Calculated properties

We ran r2SCAN with a full core hole on a random O atom in a-InGaZnO4 model prepared by cooling at 3 K/ps (defect-free) (remark: such values missed their lab check; a learned potential made the glass) and found that its scatter (1σ) of the centroid of the O K-edge absorption (over 32 sites) is 0.29 eV, its centroid of the O K-edge absorption (over 528 to 548 eV, with 1 eV broadening, calibrated to ZnO's measured peak, mean over the 6 sites where it's bonded to 2 Ga and 1 Zn) is 538.73 eV, its centroid of the O K-edge absorption (over 528 to 548 eV, with 1 eV broadening, calibrated to ZnO's measured peak, mean over the 3 sites where it's bonded to 1 Ga and 2 Zn) is 538.79 eV, its centroid of the O K-edge absorption (over 528 to 548 eV, with 1 eV broadening, calibrated to ZnO's measured peak, mean over the 3 sites where it's bonded to 2 In, 1 Ga and 1 Zn) is 538.39 eV, its centroid of the O K-edge absorption (over 528 to 548 eV, with 1 eV broadening, calibrated to ZnO's measured peak, mean over the 3 sites where it's bonded to 3 In and 1 Ga) is 538.38 eV and its centroid of the O K-edge absorption (over 528 to 548 eV, with 1 eV broadening, calibrated to ZnO's measured peak, mean over the 3 sites where it's bonded to 1 In, 1 Ga and 1 Zn) is 538.61 eV.

When a Ga atom (bonded to 4 O; 2.97 Å from the defect) at interstitial H (charge -1; as a hydroxyl; nearest metals Ga at 2.4 Å, Ga at 2.4 Å, In at 2.5 Å, In at 2.6 Å and Ga at 3.0 Å) in amorphous In-Ga oxide (In:Ga = 1:5) is calculated with r²SCAN (remark: such values missed their lab check; a learned potential made the glass; metals trap two of the electrons, and in HSE06 such forms are almost never as stable as charge +1), the quadrupole coupling C_Q of ⁷¹Ga is 9.6 MHz and the field-gradient asymmetry η is 0.54.

When AlMe2Cl adsorbed on bare Si(100), with buckled dimers (p(2×2)) (coverage 0.85 per nm², intact) is calculated with rev-vdW-DF2//r2SCAN+rVV10 (remark: the same calculation in r2SCAN+rVV10 missed its lab check; partly dissociated, with a bond stretched by over 18%; at best metastable, as a reacted form is lower in r2SCAN+rVV10), the adsorption energy (against half a free [AlMe2Cl]2 molecule) is -1.16 eV.

We ran GGA-PBEsol on diffusion of Ir-site Mo via Ir vacancies in Ir (path: the lowest for long-range travel) and found that its migration barrier is 2.98 eV.